Computed values

Compound & System & Theory & Remark & Zero-point energy correction to the activation barrier, relative to the adsorbed state [eV] \\
\hline
Si(111) with one H bonded to every outermost Si atom & etch step (*Si)GeBr3 + Br(g) → *Si• + GeBr4(g) (Br• breaking the last Ge-Si back bond, from the Ge side), 1.15 nm² surface cell & r²SCAN+rVV10 & the saddle covers only a later part of the step & -0.02 \\